Computed values

zirconium monocarbide (Fm3̄m), V_C–B complex, B adjacent to 6 Zr by r2SCAN meta-GGA => Bader charge on B -1.70 e, B Bader volume 15.2 Å^3
β-Si3N4(10-10) with 4.5 NH2 and 4.5 NH per nm², B atom (bonded to 3 Cl, and to N of the surface) of intact adsorbed BCl3, coverage 0.76 per nm² by r2SCAN on r2SCAN+rVV10 geometries => atoms-in-molecules (AIM) charge on B in the ground state 2.09 e, net Bader charge of the core-ionized boron atom, core-hole charge included 0.74 e, increase in the adsorbate's Bader electron population with the core hole (an overestimate of the charge transfer) 0.58
boron nitride (F4̄3m), carbon–silicon defect pair (CB–SiB), defect charge of 0 by r2SCAN meta-GGA => B Bader charge (mean of 2 atoms, 2.8 Å from defect centre) 2.20 e, B Bader charge (mean of 2 atoms, 3.0 Å from defect centre) 2.20 e, q_Bader(N) for one atom 3.1 Å from the defect center -2.18 e, B Bader charge (mean of 2 atoms, 3.7 Å from defect centre) 2.20 e, q_Bader(B) for one atom 4.0 Å from the defect center 2.21 e, q_Bader(N) for one atom 5.5 Å from the defect center -2.20 e
Al₃Ru₂ (I4/mmm), interstitial boron diffusion, B surrounded by 2 Ru and 2 Al at the rate-determining saddle point for three-dimensional diffusion by r2SCAN meta-GGA => Bader charge on B -0.86 e, B Bader volume 10.6 Å^3
wurtzite beryllia (P6₃mc), boron–boron defect pair (BBe–BBe), charge 0, atom: B with 3 O at 1.40 to 1.64 Å and 1 B at 1.73 Å, part of the defect by r2SCAN meta-GGA => QTAIM atomic charge of B in the ground state 1.61 e
magnesia (Fm3̄m), boron–titanium defect pair (BMg–TiMg), charge +3, atom: B with 3 O at 1.40 to 1.41 Å and 3 Mg at 2.44 Å, part of the defect by r2SCAN meta-GGA => QTAIM atomic charge of B in the ground state 2.34 e
AlNTi₂ (P6₃/mmc), V_N–B complex, B adjacent to 6 Ti by r2SCAN meta-GGA => Bader charge on B -1.86 e, B Bader volume 13.3 Å^3
clean (0001) surface of cobalt, B atom (in B2H5; bonded to 3 H and B, and to 3 Co of the surface) of the adsorbed product of the step B2H6 → H* + B2H5* (B2H6 dissociates at its B-H bond), coverage 1.19 × 10¹⁴ cm⁻² by r2SCAN on r2SCAN+rVV10 geometries (remark: the product may have lower forms) => atoms-in-molecules (AIM) charge on B in the ground state 0.96 e, net Bader charge of the core-ionized boron atom, core-hole charge included -0.49 e, increase in the adsorbate's Bader electron population with the core hole (an overestimate of the charge transfer) 1.08